Simulation summary

| Crystal | Case | Method | Remark | Result |
|---|---|---|---|---|
| bare Ge(100), with buckled dimers (p(2×2)) | C atom (in C4H10Al; bonded to 3 H and C; one of 2 alike) of reacted AlEt3 (split into C4H10Al (on Ge) and C2H5 (on Ge)), coverage 0.78 per nm² | r2SCAN on r2SCAN+rVV10 geometries | other products may be lower | Bader atomic charge q(C) in the electronic ground state -0.01 e; final-state partial charge on C from Bader analysis, including the charge of the core hole -1.11 e; core-hole-induced increase in the adsorbate's Bader electron count (overestimates CT) 0.13; range of initial-state C 1s core-level shifts among like atoms (max − min) 0.09 eV |
| hydroxylated α-cristobalite SiO₂(101) (single silanols, 4.9 OH/nm²) | C atom (in C2H6Ga; bonded to 2 H, C and Ga) of the adsorbed product of the step O-GaEt2* → O-GaHEt* + CH2=CH2 (earlier: GaEt3 binds at O-H and loses Et as C2H6), coverage 0.61 per nm² | r2SCAN on r2SCAN+rVV10 geometries | the product may have lower forms | Bader atomic charge q(C) in the electronic ground state -0.35 e; final-state partial charge on C from Bader analysis, including the charge of the core hole -1.17 e; core-hole-induced increase in the adsorbate's Bader electron count (overestimates CT) 0.13 |
| 4H-silicon carbide | sulfur-on-carbon substitution paired with a sulfur-on-carbon substitution, 4H polytype, charge 0, on the C site with 4 Si at 1.89 Å and the C site with 4 Si at 1.88 to 1.90 Å | r²SCAN | - | Bader partial charge q on one carbon atom lying 3.5 Å from the defect center -2.74 e; Bader partial charge q on one silicon atom lying 3.6 Å from the defect center 2.73 e; Bader partial charge q on one carbon atom lying 3.9 Å from the defect center -2.79 e; Bader partial charge q on one carbon atom lying 4.2 Å from the defect center -2.74 e; Bader partial charge q on one carbon atom lying 4.7 Å from the defect center -2.74 e |
| bare amorphous Al2O3 | C atom (in C5H7O2; bonded to O and 2 C; one of 2 alike) of reacted acetylacetone (enol) (split into C5H7O2 (on Al) and H (on O)), coverage 0.90 per nm² | r2SCAN on r2SCAN+rVV10 geometries | one small patch, and a learned potential made the glass; other products may be lower | Bader atomic charge q(C) in the electronic ground state 0.69 e |
| HfO₂(001) (monoclinic, hydroxylated, bridging OH at 7.6 nm⁻²) | C atom (in CH3AlCl; bonded to 3 H and Al) of the adsorbed product of the step O-H* + AlMe2Cl → O-AlMeCl* + CH4, coverage 0.95 per nm² | r2SCAN on r2SCAN+rVV10 geometries | the product may have lower forms | Bader atomic charge q(C) in the electronic ground state -0.67 e; final-state partial charge on C from Bader analysis, including the charge of the core hole -1.36 e; core-hole-induced increase in the adsorbate's Bader electron count (overestimates CT) 0.13 |
| bare W(110) surface | C atom (bonded to 3 C, and to W of the surface) of intact adsorbed Ru(EtCp)2, coverage 0.88 per nm² | r2SCAN on r2SCAN+rVV10 geometries | partly dissociated, with a bond stretched by over 18% | Bader atomic charge q(C) in the electronic ground state -0.22 e; final-state partial charge on C from Bader analysis, including the charge of the core hole -1.07 e; core-hole-induced increase in the adsorbate's Bader electron count (overestimates CT) 0.89 |
| Ru(0001), with a full layer of H in fcc hollows | C atom (in C8H22N2Si; bonded to N and 3 C; C-N 1.48 Å, C-C 1.53 Å) of reacted SiH2(NHtBu)2 (turned into C8H23N2Si (with H from the slab, on Ru)), coverage 0.63 per nm² | r2SCAN on r2SCAN+rVV10 geometries | other products may be lower | Bader atomic charge q(C) in the electronic ground state 0.43 e |
| Si(111), with one OH on each top Si atom | C atom (in CH3; bonded to 3 H, and to Si of the surface) of reacted InMe3 (split into C2H7InO (with OH from the slab, with no bond to the surface) and CH3 (on Si)), coverage 0.87 per nm² | r2SCAN on r2SCAN+rVV10 geometries | an idealized termination; other products may be lower | Bader atomic charge q(C) in the electronic ground state -0.75 e; final-state partial charge on C from Bader analysis, including the charge of the core hole -1.41 e; core-hole-induced increase in the adsorbate's Bader electron count (overestimates CT) 0.27 |